Simulation summary

r2SCAN+U run on Cr₂Sr₂O₅N (space group P4/mmm) finished: formation energy = -2.22 eV/atom
DFT-r2SCAN run on TbNd₂Rb₃O₆ (space group C2/m) finished: formation energy = -2.84 eV/atom
DFT-r2SCAN run on Fe3Co (space group P4/mmm) finished: formation energy = -0.12 eV/atom
r2SCAN+U run on garnet-type Fe₂Mn₃Ge₃O₁₂ finished: formation energy = -1.91 eV/atom